According to DD-r2SCAN, a defect pair of carbon in an interstitial position and substitutional arsenic (Cᵢ–As_{Si}) in c-elemental silicon (net magnetization 0 μB (q = +1), 1 μB (q = 0), metastable geometry for q = 0) (remark: such values missed their lab check) has an E_rel (q = +1, from the q = 0 geometry) of 0.15 eV, a mean number of phonons emitted (Huang–Rhys factor) on relaxing in charge state +1 from the charge 0 geometry of 6.2, a ħω_eff, charge state q = +1, along the +1/0 configuration coordinate of 24 meV, an E_rel (q = 0, from the q = +1 geometry) of 0.06 eV, a mean number of phonons emitted (Huang–Rhys factor) on relaxing in charge state 0 from the charge +1 geometry of 3.1 and a ħω_eff, charge state q = 0, along the +1/0 configuration coordinate of 20 meV.
According to ωB97M-V//ωB97X-D3(BJ), the gas-phase dissociation Sc(MeCp)⁺ → Sc + MeCp⁺ (remark: not checked against measurements; a ground state's spin is unsure) has an energy change on dissociation at 0 K of 6.05 eV.
At the transition-state theory on RPBE with PBEsol's prefactor level, a Mo adatom on Ti(0001) (remark: the same calculation in r2SCAN+rVV10 missed its lab check on barriers; functionals disagree on its spin) shows a site-to-site jump frequency per path along the easiest direction at 25 °C of 4.7e+09 s⁻¹, a site-to-site jump frequency per path along the easiest direction at 100 °C of 1.5e+10 s⁻¹ and a site-to-site jump frequency per path along the easiest direction at 250 °C of 6e+10 s⁻¹.
At the optB88-vdW//rev-vdW-DF2 level, an adlayer of CN on Al-terminated γ-TiAl(110) (1.37 nm² cell) (remark: not checked against measurements; the surface itself rearranges; lies above a mixture of thinner and denser layers in rev-vdW-DF2; may be far too high, as forms that rebuild the surface were set aside) shows a Ē_f per adsorbate (θ = 11.7 nm⁻², zero of energy: CH₄(g), NH₃(g), H₂(g)) of 1.41 eV.
At the r2SCAN meta-GGA level, an O atom (bonded to 1 In and 3 Zn; 2.88 Å from the defect) at an O vacancy holding one H (charge -1; as H on metal; the missing O was bonded to 1 In and 3 Zn; nearest metals Zn at 2.0 Å, Zn at 2.1 Å, Zn at 2.4 Å, In at 2.5 Å and Zn at 3.1 Å) in In-Zn-O in the amorphous phase (In:Zn at. ratio 1:3) (remark: not checked against measurements; a learned potential made the glass; it may ionize in a larger cell; metals trap two of the electrons, and in HSE06 such forms are almost never as stable as charge +1; includes a lasting rearrangement of the glass; without the cell's charged background, about 0.2 eV higher per unit of positive charge; with the core hole its sign may differ) shows an initial-state O 1s core-level binding energy shift relative to the O average in the defect-free film of 0.38 eV and an O 1s BE shift (initial state only, same atom, defective minus pristine) of 0.18 eV.
According to B2GP-PLYP-D3(BJ)//ωB97X-D3(BJ), the gas-phase dissociative electron attachment e⁻ + TaCl2(OEt) → TaCl(OEt)⁻ + Cl (remark: not checked against measurements; a ground state's spin is unsure) has a 0 K thermochemical threshold energy of 3.93 eV.
At the HSE06 hybrid DFT level, phosphorus incorporated on the aluminum sublattice (P_{Al}) in wurtzite aluminium nitride [P6₃mc] (charge -1, spin 1/2, about Cs symmetry, nucleus: Al with 4 N at 1.87 to 1.90 Å, 5.81 Å from the atom with the most spin, mean of 2 alike) (remark: this charge is never the stable one) shows a ²⁷Al quadrupolar coupling constant of 2.03 MHz, a quadrupole asymmetry parameter of 0.77 and a net spin within the atom's Voronoi cell of 0.002 electrons.
According to r2SCAN meta-GGA, fluorine incorporated on the oxygen sublattice (F_{O}) in hafnium dioxide [Pca2₁] (3-fold Hf-coordinated O site, mean distance 2.10 Å, total magnetic moment 0 μB for q = +1 and 1 μB for q = 0) (remark: one charge is never the lowest (negative U); from an extrapolated curve; such values missed their lab check) has an E_rel (q = 0, from the q = +1 geometry) of 0.71 eV and a mean number of phonons emitted (Huang–Rhys factor) on relaxing in charge state 0 from the charge +1 geometry of 20.